Calculated properties

(11$\bar{2}$0) B$_4$HfZr surface in P6/mmm, 7.9 Å film by BEEF-vdW → work function φ 4.39 eV
(100) AsSU surface in P4/nmm, 7.6 Å film by HISS (remark: doubtful: this k-mesh is coarse for a metal) → work function φ 4.23 eV
(110) InSb-IV surface in Cmcm, 13.0 Å film by DFT-PBEsol → work function φ 4.48 eV; vs measured: InSb (F-43m): work function 4.75 eV (single crystal, (110) face, n-type)
(100) CoRh$_2$W surface in Ama2, 8.5 Å film by hybrid DFT (HSE06) (remark: doubtful) → work function φ 5.13 eV
(100) Pd$_3$Ti$_2$ surface in Cmcm, 7.0 Å film by DFT-PBEsol → work function φ 4.87 eV
(100) CoMn surface in Pmma, 11.6 Å film by DFT-PBEsol → work function φ 5.38 eV
(100) CuGe$_2$LaNi surface in P4/nmm, 6.3 Å film by r2SCAN+rVV10 → work function φ 3.93 eV
VSnO2 in R-3m, (11-20) surface, 9.1 Å film by DFT (r2SCAN) → work function φ 3.91 eV
NbRh3 in Pm-3m, (111) surface, 6.7 Å film by DFT-PBEsol → work function φ 5.12 eV
(10$\bar{1}$1) Nb$_6$Ni$_7$ μ phase surface, 8.2 Å film by hybrid DFT (HSE06) → work function φ 4.14 eV
(101) AlTa$_2$ surface in I4/mcm, 17.8 Å film by hybrid DFT (HSE06) → work function φ 4.16 eV
(100) PSiTa surface in P4/nmm, 5.1 Å film by DFT-PBEsol → work function φ 4.82 eV
(110) FeTi$_4$Zn surface in P4/mmm, 8.3 Å film by DFT (LDA) (remark: doubtful) → work function φ 3.68 eV
(010) Hf$_3$Se$_4$ surface in C2/m, 8.9 Å film by DFT (r2SCAN) → work function φ 3.92 eV
(001) AuO$_3$Ra$_2$ surface in Immm, 6.7 Å film by MGGAC → work function φ 1.32 eV
AgIr$_2$Mg$_3$, film with its surfaces parallel to the (110) planes, about 11 Å thick (on the ordered crystal's own axes), with Au for the outermost Ag by BEEF-vdW → work function φ 4.51 eV
(100) AgCu$_9$ surface in C2/m, 8.1 Å film by DFT (r2SCAN) → work function φ 4.31 eV
(010) Ni$_3$RhSi$_2$ surface in Pmc2$_1$, 13.8 Å film by HISS (remark: doubtful) → work function φ 4.68 eV
(101) La$_3$Zn$_2$ surface in I4/mmm, 11.0 Å film by DFT (LDA) → work function φ 3.39 eV
(100) TaW surface in P$\bar{1}$, 10.5 Å film by hybrid DFT (HSE06) → work function φ 3.90 eV
(100) Ni$_3$V surface in Pmmn, 8.1 Å film by SOGGA → work function φ 4.99 eV
(100) NV$_8$ surface in P4$_2$/mnm, 17.2 Å film by hybrid DFT (HSE06) → work function φ 4.84 eV
BaAg2 in P6/mmm, (11-20) surface, 12.0 Å film by HSE12 → work function φ 2.82 eV
(001) BaRh$_4$Sn$_6$ surface in I$\bar{4}$2m, 14.4 Å film by DFT (LDA) → work function φ 4.32 eV